DFT results

* NaY5S8 (I-4, tetragonal): DFT-r2SCAN atomic volume 20.8 Å³/atom
* Cr2MoO6 (P42/mnm, tetragonal): r2SCAN+U atomic volume 10.3 Å³/atom
* EuSO4 (P21/c, monoclinic): DFT-r2SCAN atomic volume 13.2 Å³/atom
* LuCuMg3S5 (Imm2, orthorhombic): DFT-r2SCAN atomic volume 18.4 Å³/atom
* KPrSiS4 (P21, monoclinic): DFT-r2SCAN atomic volume 26.0 Å³/atom
* Gd2IrPt3 (R-3m, rhombohedral): DFT-r2SCAN atomic volume 18.6 Å³/atom
* EuTiN2 (Fd-3m): DFT-r2SCAN atomic volume 12.3 Å³/atom
* Ca2Ni4SiP3 (P4mm, tetragonal): DFT-r2SCAN atomic volume 14.3 Å³/atom
* MnCr2V3O6(OH)6 (P1, triclinic): r2SCAN+U+rVV10 atomic volume 8.2 Å³/atom
* LuNi (Cmcm, orthorhombic): DFT-r2SCAN atomic volume 18.4 Å³/atom
* Ra2YInO5 (P4/nmm, tetragonal): DFT-r2SCAN atomic volume 17.9 Å³/atom
* CoAs2P (Immm, orthorhombic): r2SCAN+rVV10 atomic volume 16.1 Å³/atom
* Ra2RuH6 (Fm-3m, cubic): DFT-r2SCAN atomic volume 15.6 Å³/atom
* NaU2O6 (R3, rhombohedral): r2SCAN+U atomic volume 15.6 Å³/atom
* La2Hf2N7 (C2/m, monoclinic): DFT-r2SCAN atomic volume 15.7 Å³/atom
* CrMoCl6 (R3, rhombohedral): r2SCAN+rVV10 atomic volume 23.2 Å³/atom